DFT results

vacant O site near the amorphous Al2O3/monolayer WSe2 interface, 4.8 Å into the amorphous Al2O3 from interface 1, at a site bonded to 3 Al
functional: r²SCAN+rVV10
remark: one site in one model; a metastable level in HSE06; the same calculation in HSE06 missed its lab check
CTL (+1/0) referenced to the VBM of single-layer WSe2: 0.34 eV